1. L21 Ru2MnSb: PBEsol+SOC computed electronic band gap 0.00 eV
2. Ni2CuGa3 (P-3m1), on the lattice of Ni2CuAl3: PET-OMat-S (machine-learned potential) (remark: without LO-TO splitting) highest Γ-point phonon frequency 229 cm^-1
3. Al2Sc2GaN5 (#5): r²SCAN maximum phonon frequency at Γ (simulation cell) 685.2 cm^-1, energy relative to the composition-weighted average of GaAl4N5 and GaSc4N5 in their I-4 forms 45.56 meV per atom
4. HfS2Cl2 (#2): HSE06+D3 computed electronic band gap 2.67 eV
5. Mo2TiSiC4 (#156): HSE (remark: doubtful: it includes the strain energy of another functional's geometry) formation energy 0.18 eV atom⁻¹
6. CaCo2SiGe (Fmm2): HSE computed electronic band gap 0.00 eV
7. LaMg4Si3 (#123): HISS computed electronic band gap 0.00 eV
8. Sn2Mg3Se5 (#166): GGA-PBEsol V/N 22.9 Å³/atom